{"formula": "W4Mo3", "sg": "C2/m", "case": "(001) surface, 15.6 Å film", "xc": "HSE06", "work function Φ [eV]": 4.03}
{"formula": "Ca2CuO3 (100) surface", "sg": "Immm", "case": "film 8.1 angstroms in thickness", "xc": "r2SCAN", "work function Φ [eV]": 3.41}
{"formula": "Zr3TiN4", "sg": "I4/mmm", "case": "(100) surface, 9.0 Å film", "xc": "r²SCAN+SOC", "work function Φ [eV]": 2.04}
{"formula": "Mg6Si2N (111) surface", "sg": "Fm-3m", "case": "film 14.6 angstroms in thickness", "xc": "PBEsol", "work function Φ [eV]": 3.91}
{"formula": "Mn3Sn (10-10) surface", "sg": "P6_3/mmc", "case": "film 4.6 angstroms in thickness", "xc": "HSE06", "remark": "doubtful", "work function Φ [eV]": 4.19}
{"formula": "La6In2Sb", "case": "(10-10) film, about 8 Å thick (on the ordered crystal's own axes), with Ga for the outermost In", "xc": "HSE06", "work function Φ [eV]": 2.95}
{"formula": "Sc6As5Se", "sg": "C2/m", "case": "(010) surface, 17.2 Å film", "xc": "r²SCAN+rVV10+SOC", "work function Φ [eV]": 4.00}
{"formula": "CaMg4La5 (110) surface", "sg": "P4/mmm", "case": "film 8.3 angstroms in thickness", "xc": "HISS", "work function Φ [eV]": 3.13}
{"formula": "Zr2Ta3Ge4 (010) surface", "sg": "P2_1/c", "case": "film 6.9 angstroms in thickness", "xc": "HSE06", "work function Φ [eV]": 3.67}
{"formula": "Hf2NiZnN (100) surface", "sg": "P4/nmm", "case": "film 13.6 angstroms in thickness", "xc": "HSE06", "work function Φ [eV]": 3.67}
{"formula": "MnFe3Ni2 (110) surface", "sg": "P4mm", "case": "film 4.0 angstroms in thickness", "xc": "r2SCAN", "remark": "doubtful: this method may have relaxed the cell to another structure than the given one", "work function Φ [eV]": 4.44}
{"formula": "NbRuCu (110) surface", "sg": "I4mm", "case": "film 11.4 angstroms in thickness", "xc": "HISS", "work function Φ [eV]": 4.60}